DFT results

bilayer of GaSe-type Ga2SeTe (Se-Ga-Ga-Te from the bottom) on ZrSe2 with its upper layer shifted 5/6 of the cell's long diagonal from AbC CaaC stacking, notation read upward, anions as capital letters, coherently strained to a shared lattice, AbC-AbbA at 1/3
functional: r²SCAN+rVV10
remark: not checked against measurements
energy relative to AbC AbbA stacking: 55.38 meV per unit cell
interlayer distance between facing atomic planes: 3.560 Å
Δφ (electrostatic potential in vacuum, above minus below): 432.2 mV

bilayer of GaSe-type Ga2SeTe (Te-Ga-Ga-Se from the bottom) on SnSe2 in AbC BccB stacking, anion positions in capital letters, lowest plane first, strained to remove the lattice mismatch
functional: LDA
remark: not checked against measurements; rough, as the gap is nearly or fully closed
energy relative to AbC AbbA stacking: 8.19 meV per unit cell
interlayer distance between facing atomic planes: 3.063 Å
Δφ (electrostatic potential in vacuum, above minus below): 153.5 mV
in-plane rigid-layer mode frequency: 16.1 cm^-1
out-of-plane rigid-layer mode frequency: 27.5 cm^-1

bilayer of GaSe-type GaInS2 (S-In-Ga-S from the bottom) on SnSe2 in AbC CaaC stacking, anion positions in capital letters, lowest plane first, strained to remove the lattice mismatch
functional: LDA
remark: not checked against measurements
energy relative to AbC AbbA stacking: 71.59 meV per unit cell
interlayer distance between facing atomic planes: 3.644 Å
Δφ (electrostatic potential in vacuum, above minus below): 323.4 mV

bilayer of GaSe-type GaInS2 (S-In-Ga-S from the bottom) on PtSe2 midway between AbC AbbA and AbC BccB stacking, anion positions in capital letters, lowest plane first, strained to remove the lattice mismatch
functional: HSE06-D3(BJ) on r²SCAN+rVV10 geometries
remark: not checked against measurements; sensitive to the layer spacing, which this method didn't relax
energy relative to AbC AbbA stacking: 31.23 meV per unit cell

bilayer of GaSe-type GaInS2 (S-In-Ga-S from the bottom) on ZrS2 midway between AbC AbbA and AbC BccB stacking, anion positions in capital letters, lowest plane first, strained to remove the lattice mismatch
functional: rev-vdW-DF2
remark: not checked against measurements
energy relative to AbC AbbA stacking: 20.62 meV per unit cell
interlayer distance between facing atomic planes: 3.082 Å
Δφ (electrostatic potential in vacuum, above minus below): 389.6 mV

a bilayer of GaSe-type GaInSe2 (Se-Ga-In-Se from the bottom) on ZrSe2 with its upper layer shifted 5/12 of the cell's long diagonal from AbC CaaC stacking, sites lettered from the bottom, anions in capitals, strained to a common lattice, AbC AbbA is at 1/3
functional: r²SCAN+rVV10
remark: not checked against measurements
energy relative to AbC AbbA stacking: 11.91 meV per unit cell
interlayer distance between facing atomic planes: 3.212 Å
Δφ (electrostatic potential in vacuum, above minus below): -231.2 mV